First-principles data

DFT-LDA predicts that an isolated sheet of HfVS4 (P2/m) (2 layers thick) (remark: doubtful) has an E_vac − EF of 5.83 eV.
PW91 predicts that a (100) surface slab of WTaGe2Si2 (film thickness ~8 Å, plane indexed on the ordered lattice, Sn replacing the outermost Ge atoms) has an E_vac − EF of 4.47 eV.
r2SCAN+D3(BJ) predicts that a neutral missing Te atom (6-fold site) in a sheet of Sb4S3SeTe2 (20-atom simulation cell) (remark: doubtful) has an E_vac − EF of 4.59 eV.
When Tc (P63/mmc) is measured, the work function is 4.58 eV (polycrystal). vdW-DF predicts that the (10-10) surface plane of hcp technetium (P63/mmc) (slab thickness = 4.7 Å) has an E_vac − EF of 4.15 eV.
DFT (PBE) gives the (010) surface plane of silver(II,III) oxide (P21/c) (slab thickness = 4.6 Å) an E_vac − EF of 6.25 eV.
DFT (PBEsol) predicts that the (100) surface plane of Rh3Te2 (Cmcm) (slab thickness = 5.5 Å) has an E_vac − EF of 4.87 eV.
DFT-LDA gives a (010) surface slab of tantalum pentoxide (around 13 angstroms thick, outermost oxygen swapped out for sulfur) an E_vac − EF of 4.57 eV.
DFT (PBE) gives the (100) surface of Ru3Co4 (C2/m) (8.2 Å film) an E_vac − EF of 4.72 eV.
r2SCAN meta-GGA gives the (100) surface plane of BiY2O2 (I4/mmm) (slab thickness = 5.8 Å) an E_vac − EF of 3.10 eV.
DFT (PBEsol) gives the (110) surface plane of CoMoTa2 (Fm-3m) (slab thickness = 8.8 Å) an E_vac − EF of 4.70 eV.
PW91 gives a (100) surface slab of titanium monosilicide (around 7 angstroms thick, outermost titanium swapped out for hafnium) an E_vac − EF of 3.40 eV.
PW91 predicts that the (001) surface plane of CoIrSi2 (P21) (slab thickness = 9.2 Å) has an E_vac − EF of 4.69 eV.
vdW-DF-cx gives the (010) surface plane of NiFeB (Ima2) (slab thickness = 5.0 Å) an E_vac − EF of 3.75 eV.
rev-vdW-DF2 gives an isolated sheet of FeMnCl4 (C2/m) (1 layer thick) an E_vac − EF of 5.77 eV.
As measured, Ga (A11, Cmce) has a work function of 4.16 eV (photoelectric). optB86b-vdW gives the (010) surface plane of gallium (Cmce) (slab thickness = 15.5 Å) an E_vac − EF of 4.70 eV.
DFT (PBEsol) gives the (110) surface of TiWGe2Si2 (F222) (6.2 Å film) an E_vac − EF of 4.43 eV.
r2SCAN meta-GGA predicts that the (001) surface plane of rock-salt aluminum arsenide (slab thickness = 10.5 Å) has an E_vac − EF of 4.96 eV.
DFT (PBE) gives the (11-20) surface plane of NbVC2 (P-6m2) (slab thickness = 8.8 Å) an E_vac − EF of 3.62 eV.
DFT (PBEsol) predicts that the (10-10) surface plane of Al6CuPt2 (P-3m1) (slab thickness = 3.6 Å) has an E_vac − EF of 4.28 eV.
Experimentally, Ge (diamond, Fd-3m) has a work function of 4.8 eV. revPBE gives the (0001) surface plane of germanium (P63/mmc) (slab thickness = 12.4 Å) an E_vac − EF of 3.93 eV.
DFT (PBE) predicts that Ag substituting for Cu in a sheet of SnCuO2 (11.1% Ag doping) (remark: doubtful) has an E_vac − EF of 5.21 eV.
DFT-LDA gives the (110) surface of RuCuAl2 (Cmme) (8.7 Å film) an E_vac − EF of 4.88 eV.
revPBE gives a (001) film of NiSi (about 8 Å thick) an E_vac − EF of 4.44 eV.
AM05 predicts that a (0001) film of Ti (about 12 Å thick) has an E_vac − EF of 3.28 eV.
PBE+D3(BJ) gives an isolated sheet of GaLaTe3 (P3m1) (1 layer thick) (remark: doubtful) an E_vac − EF of 4.54 eV.
DFT (PBEsol) predicts that the (010) surface plane of MnP-type palladium monogermanide (slab thickness = 5.3 Å) (remark: doubtful) has an E_vac − EF of 4.52 eV.
DFT (PBE) predicts that the (11-20) surface of ZrTiN2 (P-6m2) (7.6 Å film) has an E_vac − EF of 3.48 eV.
r2SCAN meta-GGA gives the (11-20) surface plane of InAgAu3 (P3m1) (slab thickness = 9.2 Å) an E_vac − EF of 4.63 eV.
DFT (PBE) gives the (100) surface plane of Cu2SrSb2 (P4/nmm) (slab thickness = 9.0 Å) an E_vac − EF of 3.78 eV.
Measurements on CuO (C2/c) find a work function of 5.34 eV (photoelectric threshold of semiconductor, surface possibly not fully clean). PBE+U gives the (101) surface of CuO (P42/mmc) (10.2 Å film) an E_vac − EF of 5.11 eV.
r2SCAN meta-GGA predicts that a (100) film of HfO2 (about 7 Å thick, with Se for the outermost O) (remark: doubtful) has an E_vac − EF of 3.91 eV.
DFT-LDA gives the (110) surface plane of ZnLi2Ge (F-43m) (slab thickness = 10.8 Å) an E_vac − EF of 3.19 eV.